DFT results

| crystal | symmetry | system | functional | remark | surface energy per unit area [J m⁻²] |
|---|---|---|---|---|---|
| Cs2PtHgBr6(100) slab | #139 | 11.7 Å film | r2SCAN | - | 0.16 |
| TiIr3 | P63/mmc | (10-10) surface, 9.5 Å film | r2SCAN | - | 2.77 |
| Cs3K2AuAs2(11-20) slab | #166 | 11.9 Å film | r2SCAN+SOC | doubtful: it includes the strain energy of another functional's geometry | 0.32 |
| Ti5WZn2(100) slab | #139 | 9.0 Å film | BEEF-vdW | doubtful: it includes the strain energy of another functional's geometry | 1.97 |
| Fe6Co(001) slab | #139 | 9.8 Å film | EAM (force field) | - | 1.67 |
| Zr6Mn7(10-11) slab | #166 | 12.5 Å film | MACE-MPA-0 (machine-learned potential) | - | 1.88 |
| MgLaPt4Al2 | R-3m | (11-20) surface, 6.4 Å film | PET-OMAD-S (machine-learned potential) | - | 1.27 |
| Sr2AgBi(110) slab | #225 | 5.6 Å film | PBEsol+D3(BJ) | - | 0.97 |
| Y3PdZn3Ge2(10-10) slab | #189 | 17.8 Å film | PBEsol | - | 1.48 |
| IrNi5Zn4(110) slab | #123 | 5.6 Å film | HSE06 | doubtful: it includes the strain energy of another functional's geometry | 1.83 |
| EuPdP | P63/mmc | (11-20) surface, 6.2 Å film | MACE-MPA-0 (machine-learned potential) | - | 1.09 |
| SrLa2Sn2 | P4/mbm | (100) surface, 4.5 Å film | HSE06 | doubtful: it includes the strain energy of another functional's geometry | 0.87 |
| In3AsSSe2(100) slab | #31 | 8.2 Å film | HSE06 | - | 0.32 |
| Sc4CP2(010) slab | #55 | 15.5 Å film | PBEsol | - | 1.78 |
| Ti6Ni2N(110) slab | #12 | 11.4 Å film | HSE06 | doubtful: it includes the strain energy of another functional's geometry | 2.40 |
| Sc5CN4(001) slab | #87 | 9.0 Å film | PBEsol | - | 1.39 |
| Zr2IrPtSi2(100) slab | #31 | 7.8 Å film | r2SCAN+rVV10+SOC | - | 2.75 |
| MgSc2Hf | P4/mmm | (110) surface, 11.3 Å film | PBEsol | - | 1.33 |
| Ni3N(11-20) slab | #182 | 11.4 Å film | HSE06 | doubtful: it includes the strain energy of another functional's geometry | 1.90 |
| FePdSb4(010) slab | #14 | 9.5 Å film | r2SCAN+rVV10 | doubtful: the cells may differ in a second way, such as a distortion that only some of them made, so their differences needn't come from the stated change | 0.83 |
| CsRbTe3(110) slab | #36 | 20.5 Å film | LDA | doubtful: it includes the strain energy of another functional's geometry | 0.22 |
| Pd2ZnIn(110) slab | #225 | 4.4 Å film | PBEsol | - | 1.14 |
| Hf4Pd(110) slab | #139 | 6.8 Å film | r2SCAN | - | 1.81 |
| NbVO5(100) slab | #129 | 16.9 Å film | LDA | doubtful: it includes the strain energy of another functional's geometry | 0.88 |
| BaMg3(0001) slab | #194 | 8.0 Å film | r2SCAN | doubtful: the cell, or its vacuum, may be too small for this result | 0.51 |
| NiAgAl2(110) slab | #123 | 12.3 Å film | MACE-MPA-0 (machine-learned potential) | - | 1.12 |
| ordered Mg0.8Cd0.2Te(11-20) slab | #160 | 9.1 Å film | PBEsol | - | 0.34 |
| Sc4CoSb(110) slab | #15 | 12.8 Å film | PET-OMat-S+D3(BJ) (machine-learned potential) | - | 1.17 |
| ZrCu3(0001) slab | #194 | 6.3 Å film | PBEsol | - | 1.94 |
| ordered K1.5Na1.5Bi(11-20) slab | #156 | 5.6 Å film | r2SCAN | - | 0.25 |
| Cu4Zn4Al(110) slab | #139 | 11.0 Å film | MS-PBEl | doubtful: it includes the strain energy of another functional's geometry | 1.35 |
| Ru2Ir(10-10) slab | #164 | 9.4 Å film | LDA | - | 3.74 |